Computed values

According to r2SCAN+U, Cu2 O3 Sr1 (space group Cmmm) has a site magnetic moment (max.) of 0.59 Bohr magnetons, a net magnetization of 0.00 T and a ferromagnetic stabilization energy relative to the lowest competing magnetic order of -167 meV per magnetic atom. At the r2SCAN level, ThCr2Si2-type NpCo$_2$Si$_2$ shows a site magnetic moment (max.) of 3.50 Bohr magnetons, a net magnetization of 0.00 T, an unsigned degree of spin polarisation at E$_F$ of 0.00 % and a ferromagnetic stabilization energy relative to the lowest competing magnetic order of -15 meV per magnetic atom.